Computed values

HSE predicts that Rb₂InAlF₆ (Fm3̄m) has a frequency of the highest optical mode at Γ calculated with the HSE06 hybrid functional, neglecting LO–TO splitting of 537 1/cm.
HSE predicts that boron subarsenide (B₆As) has a frequency of the highest optical mode at Γ calculated with the HSE06 hybrid functional, neglecting LO–TO splitting of 1045 1/cm, a HSE06 differential Raman cross section per unit volume of the most intense peak between 150 and 450 cm⁻¹ of 470.1 10⁻⁹ per cm and steradian, a HSE06-calculated total Raman efficiency S_tot in the 150–450 cm⁻¹ window without LO lines of 491.8 10⁻⁹ per cm and steradian, an integrated intensity of the strongest Raman peak between 150 and 450 cm⁻¹ relative to the whole spectrum (HSE06) of 35 % and a Raman shift of the strongest line from 150 to 450 cm⁻¹ calculated with HSE06 of 315 1/cm.